At the DFT (PBEsol) level, KBaFe4As4 [C2/m] shows a formation enthalpy of -0.4 eV per atom.

At the rev-vdW-DF2 level, ordered LiGaSe0.5Te1.5 [Fmm2, orthorhombic] (remark: doubtful: it includes the strain energy of another functional's geometry) shows a formation enthalpy of -0.6 eV per atom.

According to r2SCAN meta-GGA, Cr3MnSe4 [P2/m, monoclinic] (+1.2% uniaxial strain along [100]) has a N(E) within ~0.2 eV of E_F of 0.704 states/eV per atom, a degree of spin polarisation around E_F of -20.92 % and a maximum local spin moment of 4.046 μ_B.

According to PET-OMat-S (machine-learned potential), Nb4AlN5 [C2/m, monoclinic] has a formation enthalpy of -1.0 eV per atom.

According to WC, Sc2Pd2Pb [P4/mbm, tetragonal] has a N(E) within ~0.2 eV of E_F of 0.581 states/eV per atom.

At the DFT (PBEsol) level, LaPdFeGe2 [F222] (-1.6% biaxial strain in the (001) plane) shows a longest Ge bond length in the first coordination shell of 2.613 Å and a relative change in the (001) interplanar spacing of 1.798 %.

According to SevenNet-l3i5 (machine-learned potential), ordered Na0.5Li0.5TaO3 [R3, rhombohedral] (-3% biaxial strain in the (10-10) plane, other dimensions held) has an E_strain of 19.05 meV per atom and a mean in-plane normal stress in the tension-positive convention of -9.334 GPa.

According to r²SCAN+rVV10, VWN2 [Imm2, orthorhombic] (+2.4% uniaxial strain along [001], other dimensions held) has a N(E) within ~0.2 eV of E_F of 0.539 states/eV per atom and an avg. Fermi velocity v_F of 3.724 10⁵ m/s.